At the PET-MAD-S 1.6 (machine-learned potential) level, In₄Ga₂P₃Sb₃ (P3m1) shows a C44 of 23.76 GPa. Measurements on GaN (F-43m) find a band gap of 3.23 eV (zincblende, direct, modulated photoreflectance). At the HSE06@PBE level, zinc-blende GaN shows a calculated lowest direct band-gap energy E_dir of 2.738 eV. At the HSE06 level, GaAlPBi (Pmm2) (constrained to the GaAlPSb lattice) shows a calculated lowest direct band-gap energy E_dir of 0.515 eV. According to BLYP, PbCdSe₂ (P3m1) has a calculated bandgap of 1.01 eV.